Computed values

When beta-Sn3N4(0001) (space group P63/m) (5.2 Å film) is calculated with BLYP, the workfunction is 5.52 eV.
In the lab, V2O3 (R-3c) shows a work function of 4.9 eV (average for clean surface). We ran optB88-vdW on the (0001) surface of corundum V2O3 (space group R-3c) (4.7 Å film) and found that its workfunction is 2.95 eV.
When TiNbRu4Al2(10-10) (space group R-3m) (3.7 Å film) is calculated with DFT-PBEsol, the workfunction is 4.32 eV.
We ran DFT-PBEsol on TiGeSi(010) (space group C2/c) (12.5 Å film) and found that its workfunction is 4.59 eV.
We ran DFT (LDA) on a 2D sheet of HfSnS2Se2 (space group P2/m) (1 layer) (remark: doubtful) and found that its workfunction is 6.38 eV.
Experimentally, SiC (phase not stated) has a work function of 3.5 eV (thermionic emission). We ran DFT-PBE on SiC(10-10) (space group P63/mmc) (7.5 Å film) and found that its workfunction is 6.03 eV.
We ran DFT-PBEsol on hexagonal Ni3N(11-20) (9.2 Å film) and found that its workfunction is 4.31 eV.
When the (010) surface of Ni2GeSi (space group P21/m) (8.5 Å film) is calculated with DFT-r2SCAN, the workfunction is 4.80 eV.
We ran DFT-r2SCAN on a sheet of Ge2SSe3 (remark: doubtful) and found that its workfunction is 5.70 eV.
We ran DFT (LDA) on a sheet of GeGaSbTe4 (space group R3m) (2 layers) (remark: doubtful) and found that its workfunction is 5.08 eV.
Measurements on TaN (phase not stated) find a work function of 4.3 eV (film, approximate, gate metal). We ran DFT (LDA) on TaN(11-20) (space group P-6m2) (8.7 Å film) and found that its workfunction is 4.66 eV.
Experiment gives ZrN (Fm-3m) a work function of 3.9 eV. We ran vdW-DF on rock-salt ZrN(001) (space group Fm-3m) (6.9 Å film) and found that its workfunction is 2.20 eV.